Formula & Space group & Method & ΔHf [eV/atom] \\
\hline
trigonal AuGaPAs & P3m1 & PW91 & 0.00 \\